At the RPBE//rev-vdW-DF2 level, the reaction chd* → cyclo[CH2CHCHCHCHCH]* + H* on Rh(111) precovered with 1.9 (Cp) per nm² (1.57 nm² cell, chd: 1,3-cyclohexadiene) (remark: the clean surface's cell may differ in width; the clean surface's value is doubtful) shows a transition-state energy relative to that on the clean surface, both referenced to the gas phase of 0.71 eV.